Calculated properties

* SiO₂/4H-SiC structure with polar interfaces, Si atom (bonded to 4 O at 1.56 to 1.81 Å; 3.0 Å from the defect's centre; 4.8 Å into the amorphous SiO2 from the interface at the C face (000-1) of 4H-SiC) at an O vacancy (charge +2; 2.5 Å into the amorphous SiO2 from the interface at the C face (000-1) of 4H-SiC) in a stack: r2SCAN ΔSCF on HSE06 geometries (remark: atoms' shifts narrowly missed their lab check; one small model of the interface; atoms move off their sites; the frozen core made Si's shifts 12% too large in test molecules; not converged with the cell's size) ΔEB(Si 2p) relative to the same atom in the defect-free system 2.06 eV
* SiO₂ on Si(001) with 1.5% biaxial tension, Si atom (bonded to 3 Si at 2.36 to 2.40 Å; 2.1 Å from the defect's centre; 3.4 Å into the Si from the interface) at a Si vacancy (charge 0; 2.1 Å into the Si from the interface) in a stack: PBEsol ΔSCF on HSE06 geometries (remark: atoms' shifts narrowly missed their lab check; one small model of the interface; atoms move off their sites; the frozen core made Si's shifts 12% too large in test molecules) ΔEB(Si 2p) relative to the same atom in the defect-free system -0.38 eV, ΔEB^initial(Si 2p) vs. the same atom without the defect -0.29 eV, final-state (screening) contribution to the Si 2p binding energy shift relative to the same atom in the defect-free structure -0.09 eV